DFT results

According to LDA, ordered Al$_{0.25}$In$_{0.75}$N (No. 8) (-2.25% biaxial strain parallel to (010)) has a CBM effective mass of 0.10 mₑ.
According to GGA-PBE, AlTaO4 (C2/m) (-1.5% biaxial strain in the (001) plane) (remark: doubtful) has a CBM effective mass of 1.22 mₑ.
According to GGA-PBE, TiWO$_5$ (No. 31) (-1.6% biaxial strain parallel to (001)) has a CBM effective mass of 0.69 mₑ.
According to PBE+D3(BJ), Si3Ge3N8 (R3) (+1.5% uniaxial strain along [0001]) has a CBM effective mass of 0.33 mₑ.
At the GGA-PBE level, HfSnO$_4$ (No. 65) ((100)-plane biaxial strain: +1.6%, cell clamped out of plane) shows a CBM effective mass of 0.31 mₑ.
According to r²SCAN+D3(BJ), SbI3 (P63) (-1.2% uniaxial strain along [11-20]) has a CBM effective mass of 0.48 mₑ.
According to GGA-PBE, mercury(II) sulfate (HgSO$_4$) (No. 216) has a CBM effective mass of 0.44 mₑ.
At the r²SCAN level, CuAg$_7$O$_4$ (No. 166) (remark: doubtful: the gap is so narrow that the bands may be inverted) shows a CBM effective mass of 1.19 mₑ.
At the LDA level, cubic sodium tantalum oxide ((001)-plane biaxial strain: +3%, cell clamped out of plane) (remark: doubtful) shows a CBM effective mass of 0.40 mₑ.
At the r²SCAN level, SrBiO$_3$ (No. 14) shows a CBM effective mass of 0.37 mₑ.
At the RPBE level, Ca2LaTaO6 (I4/m) (remark: doubtful) shows a CBM effective mass of 0.94 mₑ.
At the optB88-vdW level, K$_3$Sb$_2$Cl$_9$ (No. 150) ((0001)-plane biaxial strain: +3%, cell clamped out of plane) shows a CBM effective mass of 1.00 mₑ.
At the PBE+D3(BJ) level, ordered MoSe$_{1.5}$Te$_{0.5}$ (No. 156) (+1% biaxial strain parallel to (0001)) shows a CBM effective mass of 0.56 mₑ.
According to BLYP, Ba$_2$PbZr$_3$O$_9$ (No. 123) (5 GPa) has a CBM effective mass of 0.59 mₑ.
At the GGA-PBEsol level, vacancy-ordered double perovskite caesium hexachloroplatinate (No. 225) (ε_[111] = -0.5%, uniaxial) shows a CBM effective mass of 0.82 mₑ.
According to rev-vdW-DF2, SnSi$_5$Ge$_6$ (No. 8) (ε_[010] = +0.5%, uniaxial) has a CBM effective mass of 0.28 mₑ.
According to optB88-vdW, ordered CuIn$_{0.25}$Ga$_{0.75}$O$_2$ (No. 164) (+2% biaxial strain parallel to (10-10)) has a CBM effective mass of 0.47 mₑ.
At the GGA-PBEsol level, ZnCd$_2$F$_2$Br$_4$ (No. 47) shows a CBM effective mass of 0.27 mₑ.
At the PBE+D3 level, orthorhombic MgSiN2 (Pna21) shows a CBM effective mass of 0.35 mₑ.
At the GGA-PBE level, lithium scandium tetrafluoride (LiScF$_4$) (No. 166) (remark: doubtful) shows a CBM effective mass of 8.27 mₑ.
At the PBE+U level, CaPbHf$_2$O$_6$ (No. 25) shows a CBM effective mass of 1.00 mₑ.
At the GGA-PBEsol level, Pb$_6$SiO$_8$ (No. 186) shows a CBM effective mass of 0.39 mₑ.
According to LAK, ordered Sn$_{0.5}$Si$_{0.5}$O$_2$ (No. 51) has a CBM effective mass of 0.53 mₑ.
At the RPBE level, a two-dimensional structure of ordered Hf$_{0.6}$Zr$_{0.4}$S$_2$ (remark: doubtful) shows a CBM effective mass of 0.52 mₑ.